First-principles data

crystal & space group & functional & ΔE$_{mix}$ vs. P3m1 MgYCuP$_{2}$ and P3m1 MgYCuAs$_{2}$ [meV/atom] \\
\hline
Mg2Y2Cu2AsP3 & Cm & r2SCAN+D3(BJ)-ATM & 8.516 \\